{"formula": "the reaction Mo((CH3)3CN)2Cl2* → Mo(CH3C(CH2)(CH3)N)((CH3)3CN)Cl2* + H* on Mo(110) precovered with 3.4 C2H5 per nm²", "case": "1.75 nm² cell", "xc": "optB88-vdW//rev-vdW-DF2", "remark": "the same calculation in rev-vdW-DF2 missed its lab check on clean surfaces' barriers; it may split as it lands", "barrier height from the adsorbed reactant to the transition state [eV]": 0.90}
{"formula": "dissociation of adsorbed N₂ into 2 N adatoms on Rh(211) with NH preadsorbed at 9.4 nm⁻²", "case": "1.07 nm² cell", "xc": "r2SCAN+rVV10//rev-vdW-DF2", "remark": "the same calculation in rev-vdW-DF2 missed its lab check on clean surfaces' barriers; the barrier may be too high, as the path starts above the reactants' lowest state; the layer rearranges into a higher form than its reference, and a lower one may exist; the slab's lower magnetic state isn't used", "barrier height from the adsorbed reactant to the transition state [eV]": 2.78, "saddle-point energy with respect to the gaseous reactant [eV]": 2.42, "ΔΔE_TS (covered − clean, each vs. gas phase) [eV]": 2.23}